Computed values

bixbyite In2O3, Ni_i, N_defect = 1e20 cm^-3, charge state +4, free-carrier scattering omitted | r²SCAN + T-matrix and Boltzmann transport (remark: this method missed its lab check on dopants that give free carriers; the defect's scattering is probably a little low) | average defect scattering rate of 0.5 THz phonons from the force-constant difference alone 0.55 ns⁻¹ | average defect scattering rate of 1 THz phonons from the force-constant difference alone 8.8 ns⁻¹ | average defect scattering rate of 1.5 THz phonons from the force-constant difference alone 46 ns⁻¹ | average defect scattering rate of 2 THz phonons from the force-constant difference alone 180 ns⁻¹ | average defect scattering rate of 3 THz phonons from the force-constant difference alone 180 ns⁻¹ | average defect scattering rate of 4 THz phonons from the force-constant difference alone 200 ns⁻¹
rhombohedral BaTiO3, Au_Ti | HSE | maximum stable charge state, q_max 1 e | lowest stable charge state -3 e
RuAl(110) with 4.0 F per nm² on its terrace, etch step *RuF3 + *F → RuF4(g) (the Ru is an adatom, and takes F from the terrace), simulation cell with a 1.00 nm² cross-section parallel to the surface | RPBE//r²SCAN+rVV10 (remark: not checked against measurements; a structure isn't fully relaxed; its electronic state is in doubt; r2SCAN+rVV10's magnetism here may be an artefact) | reaction energy to the adsorbed product in its most stable configuration found 0.09 eV
SiI(ads) + H(ads) → HI(ads) + Si(ads) on Si-terminated HfSi(210) (axes b < c < a) | harmonic transition-state theory on rev-vdW-DF2 (remark: this method missed its lab check on barriers; the path's real top is probably higher; only an estimate, as no saddle converged) | common logarithm of the rate constant of the forward reaction in s⁻¹ per site, at 200 °C and unit coverages 1.1 | common logarithm of the rate constant of the forward reaction in s⁻¹ per site, at 300 °C and unit coverages 3.2 | common logarithm of the rate constant of the forward reaction in s⁻¹ per site, at 400 °C and unit coverages 4.7 | log10(k_rev/s⁻¹) at 300 °C, per site at unit coverages 11.0
IrCl(CO)3 adsorbed on the Ir(111) surface precovered with 7.8 × 10^14 O atoms/cm², 1.03 nm² of surface per periodic cell | RPBE//rev-vdW-DF2 (remark: the same calculation in rev-vdW-DF2 missed its lab check on clean surfaces) | chemisorption or physisorption energy (negative if bound) -0.06 eV
vacancy on the Ga site near the interface of SiO2 on both polar surfaces of Al0.25Ga0.75N, 3.9 Å deep in Al0.25Ga0.75N from interface 2, the N-polar (000-1) face of Al0.25Ga0.75N in contact with SiO2, 4-fold N coordinated | HSE (remark: one site in one model; not converged with the cell's size; an unsure charge correction; this method missed its lab check) | E(-1/-2) − E_V, with E_V of Al0.25Ga0.75N 1.67 eV | thermodynamic transition level (-1/-2), energy below the conduction band edge of Al0.25Ga0.75N 2.05 eV | thermodynamic charge-state transition energy (-1/-2) measured from the valence band top of amorphous SiO2 2.60 eV | (-1/-2) charge transition level below the CBM of amorphous SiO2 4.87 eV | E(-2/-3) − E_V, with E_V of Al0.25Ga0.75N 2.21 eV | thermodynamic transition level (-2/-3), energy below the conduction band edge of Al0.25Ga0.75N 1.51 eV
gas-phase ligand exchange Rh(acac)(cod) + AlCl3 → Rh(cod)Cl + Al(acac)Cl2, acac: acetylacetonate, cod: 1,5-cyclooctadiene | ωB97M-V//ωB97X-D3(BJ) | Eckart transmission coefficient for the highest-energy transition state at 100 °C 1 | Eckart transmission coefficient for the highest-energy transition state at 200 °C 1 | Eckart transmission coefficient for the highest-energy transition state at 300 °C 1 | Eckart transmission coefficient for the highest-energy transition state at 400 °C 1
monoclinic ZrO2 in P21/c, Ti on Zr's site next to interstitial O, charge -2, atom: O with 3 Zr at 2.07 to 2.20 Å and 5 O at 2.38 to 2.63 Å, part of the defect | PBEsol ΔSCF on r²SCAN geometries (remark: such values missed their lab check) | O 1s BE shift referenced to the mean over O sites in the pristine host -1.23 eV
reaction PtF6(g) + SiH3N(CH3)2(g) → Pt(N(CH3)2)F5(g) + SiH3F(g) (ligand exchange) | PBE0-D3(BJ)//ωB97X-D3(BJ) (remark: not checked against measurements; one step's saddle wasn't found in DFT; strong spin-orbit coupling is left out) | relative enthalpy of the triplet transition state for step 2 of 2 at 298 K (separated reactants = 0) -193.0 kJ mol⁻¹
Ruddlesden-Popper Sr5Ti4O13 with 1 Sr replaced by Ba per 2 formula units, cell and ions fully relaxed at 0 GPa, P1 | GGA-PBEsol (remark: not checked against measurements) | frequency of the lowest optical mode at Γ in the 44-atom cell without LO-TO splitting 36 1/cm | highest optical phonon frequency at q = 0 (44-atom cell, no non-analytical correction) 814 1/cm
AlN, Ca_Al–Li_Al pair, charge -2, spin 1/2, about Cs symmetry, nucleus: Ca with 5 N at 2.16 to 2.78 Å, part of the defect, 2.16 Å from the atom with the most spin | DD-PBE0 on HSE06 geometries | calcium-43 NQCC 2.02 MHz | net spin within the atom's Voronoi cell 0.043 electrons
the reaction Al(C2H5)3I* → Al(C2H5)2I* + C2H5* on Al-terminated D023-ZrAl3(110) | harmonic transition-state theory on RPBE//rev-vdW-DF2 (remark: an earlier saddle may be higher; a reactant or product has no intact minimum) | log10 of the rate constant of the forward reaction in s⁻¹ at 200 °C 7.3 | log10 of the rate constant of the forward reaction in s⁻¹ at 300 °C 8.1 | log10 of the rate constant of the forward reaction in s⁻¹ at 400 °C 8.7
vacuum-separated ZrO2 (001) slab containing 6 cation planes and constructed from the antipolar orthorhombic structure (space group Pbca), Miller indices on a 10.1 × 5.3 × 5.1 Å lattice, bare, 1 Ge dopant(s) on Zr sites per 53 Å², dopants in cation layer 2 | r²SCAN+rVV10 (remark: not checked against measurements) | effective coordination number averaged over Ge sites 4.8 | average Ge–ligand distance in the first coordination shell 1.834 Å | mean Bader charge q_B of germanium 2.50 e | mean change in the vectors of bonds distant from the dopant sites 0.02 Å
alpha-quartz SiO2, Zr_Si–Cu_i pair, charge +2, spin 1/2, about C1 symmetry, nucleus: Zr with 4 O at 1.88 to 2.06 Å, part of the defect, 3.0 Å from the atom with the most spin | HSE (remark: hardly checked against measurements for such a metal; the isotropic part lacks core polarization) | anisotropic component (A∥ − A_iso)/2 of the ⁹¹Zr hyperfine tensor -0.38 MHz
β-Ga2O3 in C2/m, K on Ga's site, charge +2, spin 2, on the Ga site with 4 O at a mean 1.84 Å, about C1 symmetry, nucleus: Ga with 6 O at 1.87 to 2.10 Å, 5.03 Å from the atom with the most spin | HSE (remark: a lower, rearranged state exists; the ground state is unsure; the isotropic part lacks core polarization) | Fermi contact term for ⁶⁹Ga -24.2 MHz | ⁶⁹Ga anisotropic hyperfine parameter b (A∥ = a + 2b) -0.48 MHz
aqueous cleavage of the Zn-O bond of Zn(OH)(H2O)2-OZn(OH)(H2O)2 (a cluster model of an oxide of In, Ga, Zn or Sn, such as IGZO or ITO) by NH2OH (by its O), microsolvated by 3 extra waters, 1 mol/L etchant, metal binds the entering ligand first | ωB97M-V/C-PCM//B3LYP-D4 (remark: this method missed its lab check; includes the metal's uptake of water; the metal may hold too few waters; forms with a further bridge, which can be much lower, were left out) | Gibbs energy at 25 °C of the second transition state, where the zinc–oxygen bond breaks, referenced to infinitely separated reactants 15.2 kJ mol⁻¹ | Gibbs free energy of the product complex relative to the separated reactants at 25 °C 3.7 kJ mol⁻¹
aqueous conversion of [Ba(C2H7O7P2)(H2O)6]⁺ (dodecahedral, singlet, ligand bound by 2 phosphoryl O, protonated at alcohol O and phosphoryl O ×3) to [Ba(C2H7O7P2)(H2O)7]⁺ (capped square antiprismatic, singlet, ligand bound by 1 alcohol OH and 1 phosphoryl O, protonated at coordinated alcohol O and phosphoryl O ×3), balanced by liquid water; ligand, in any protonation state: 1-hydroxyethane-1,1-diphosphonate | LC-ωPBE-D3(BJ)/SMD//B3LYP-D4 with no outer waters (remark: not checked against measurements) | ΔG⦵ at 25 °C 25.7 kJ mol⁻¹
the gas-phase dissociation P(NHMe)3 → P(NHMe)2 + NHMe | B2GP-PLYP-D3(BJ)//ωB97X-D3(BJ) (remark: not checked against measurements) | bond dissociation energy at 0 K 3.22 eV
Cl-terminated Si0.5Ge0.5(100)-(2×1) with one Cl per dimer atom, etch step Cl2(g) → Cl (held as an anion, near the surface but with no covalent bond to it) + Cl (on the site's neighbour Ge and the site's own Si), with the surface's Ge-Si (the named bond) parted (the first reaction of Cl2 near the Si-Ge dimer bond of (*Ge)2(*GeCl)SiCl), near the site: one Ge that starts bonded to Cl at 2.16, Si at 2.40, Si at 2.41 and Si at 2.46 Å, 1.22 nm² cell | r²SCAN+rVV10 (remark: one random arrangement of the alloy; so low a frequency is only rough) | lower bound on the magnitude of the TS imaginary frequency 82 1/cm
Ni3Si in Pm-3m, Hf_Si, chemical-potential range limited by precipitation of the pure elements or by vacancies forming spontaneously, without other compounds as competing phases | r²SCAN (remark: not checked against measurements) | heat of solution of bulk hafnium at the Ni-rich limit -1.21 eV | heat of solution of bulk hafnium at the Si-rich limit 0.53 eV
Sr:HfO2 in the antipolar Pbca phase, 6.25 cation% Sr, with compensating V_O on 3.12% of O sites, epitaxially strained to the (001) plane of the polar phase at 0% biaxial strain, in its own lowest-energy orientation, single Hf30Sr2O62 SQS | r²SCAN+rVV10 (remark: not checked against measurements) | energy relative to the polar orthorhombic Pca2_1 film -28.6 meV per formula unit
reaction Ta(CH3)3Cl* → Ta(CH3)2Cl* + CH3* on Al-terminated Al3Ta(110) precovered with 2.9 C2H5 per nm², 1.4 nm² of surface per periodic cell | optB88-vdW//rev-vdW-DF2 (remark: the same calculation in rev-vdW-DF2 missed its lab check on clean surfaces' barriers; the saddle has no imaginary mode on a rigid slab; the clean surface was searched harder than the layer) | coverage-induced shift of the transition-state energy from its clean-surface value, both relative to the gas phase 0.54 eV
amorphous In-Zn oxide (In:Zn = 2:1), nearest metal to an H on metal at an O vacancy holding one H (charge +1) | LAK ΔSCF on r²SCAN geometries (remark: not checked against measurements; a learned potential made the glass; some sites include a lasting rearrangement of the glass) | site-to-site variation (1σ) in the Zn 2p core-level shift across the 7 sites where the atom in question is Zn 0.27 eV
anti-aligned CdI2 bilayer with a lateral offset midway between those of AbC AcB and AbC BaC stacking, stacking listed bottom to top, anions in uppercase | r²SCAN+rVV10 (remark: not checked against measurements) | relative energy ΔE (reference: AbC AcB stacking) 15.95 meV per unit cell | interlayer spacing d (between the facing atomic planes) 3.629 Å